First-principles data

Calculations on Ca2MgTe3 (Cc, No. 9) with DFT (r2SCAN) yield a volume of 40.5 Å3/atom.
Calculations on SiSn (P6_3mc, No. 186) (-1.5% biaxial strain in the (0001) plane) with MACE-MPA-0 (machine-learned potential) yield an E(ε) − E(0) of 4.734 meV atom⁻¹ and an average in-plane stress (tensile positive) of -1.887 GPa.
Calculations on cubic Laves phase NbCo2 with MACE-MPA-0 (machine-learned potential) (remark: without LO-TO splitting) yield an ω_max(Γ) of 314 cm⁻¹.
Calculations on CdCl2-type nickel dioxide with optPBE-vdW yield a volume of 10.4 Å3/atom.